DFT results

r²SCAN gives GaNi₃Y₃ (Cmcm) a first-neighbor distance r(Ni–Ni) of 2.45 Å, a nearest-neighbour bond length d(Ni–Ga) of 2.47 Å and a nearest-neighbour bond length d(Y–Ni) of 2.84 Å.

r2SCAN+rVV10 gives Mg₃K₂GeAs₄ (C222) an electron effective mass along [001] of 0.30 m0, an effective electron mass in the a direction of 0.30 m0 and an electron effective mass along b of 1.2 m0.

r2SCAN+rVV10 predicts that TiTeSe (C2/m) has a mean Ti Bader volume of 10.2 Å³, a mean Te Bader volume of 35.4 Å³ and a mean Se Bader volume of 28.9 Å³.

r²SCAN predicts that ZnIrFeTa (F4̄3m) has a free-carrier plasma frequency of 1.91 eV, a Fermi velocity v_F (rms) of 1.63 ×10⁵ m/s and a figure of merit ρ_0λ of 26.0 ×10⁻¹⁶ Ω m².

r2SCAN+U shifted to the HSE06 gap predicts that NiCaF₅ (P2₁/c) has a n (E ∥ c, λ = 589 nm) of 1.51, a n(589 nm) for E ⊥ bc of 1.62 and a refractive index n_b at 589 nm of 1.63.

r²SCAN predicts that Gd3Si2O6Cl5 (C2/m) has an incompressibility of 54 GPa.

HSE gives Cr2TcAsO6 (P1) a calculated energy gap of 1.9 eV.

r²SCAN predicts that Ru₂MnZr (P4/mmm) has a volume-normalized absorption cross section of a small nanosphere in water (400–700 nm) of 9.9 μm²/μm³ and a volume-normalized absorption cross section of a small nanosphere in water (700–1350 nm) of 5.0 μm²/μm³.

r2SCAN+U+rVV10 gives NiIBr (P6₃mc) a total magnetic moment per atom of 0.0 μB/atom.

r²SCAN gives Cu₂Pd₂Sb (R3̄m) an interband imaginary permittivity ε″ at 3 eV of 8.8 and an interband imaginary permittivity ε″ at 5 eV of 7.1.

r²SCAN gives AcCe₃La₂N₆ (C2/m) a DOS(E_F) (with SOC) of 0.59 per eV per atom.

HSE gives MnCoAg₂Cl₆ (R3) a calculated minimum direct band gap of 3.71 eV.